Compound & System & Theory & Remark & Core-level C 1s binding-energy shift (relative to C bonded to H, 2 C and Hf in gaseous Hf(MeCp)2Me(OMe), 1.42, 1.42 and 2.50 Å from its heavy neighbours) [eV] & Initial-state part of the C 1s shift (relative to C bonded to H, 2 C and Hf in gaseous Hf(MeCp)2Me(OMe), 1.42, 1.42 and 2.50 Å from its heavy neighbours) [eV] & Final-state (screening) part of the C 1s shift (relative to C bonded to H, 2 C and Hf in gaseous Hf(MeCp)2Me(OMe), 1.42, 1.42 and 2.50 Å from its heavy neighbours) [eV] \\
\hline
silanol-terminated SiO2 (α-cristobalite, (101) face) with 4.9 single ≡Si–OH sites per nm² & C atom (in C7H11HfO2; bonded to H, 2 C and Hf; one of 4 alike) of the adsorbed product of the step O-Hf(MeCp)2(OMe)* + H2O → O-Hf(MeCp)(OH)(OMe)* + MeCpH (earlier: Hf(MeCp)2Me(OMe) binds at O-H and loses Me as CH4), coverage 0.61 per nm² & r2SCAN ΔSCF on r2SCAN+rVV10 geometries & not checked against measurements; the product may have lower forms & 0.64 & 0.99 & -0.35 \\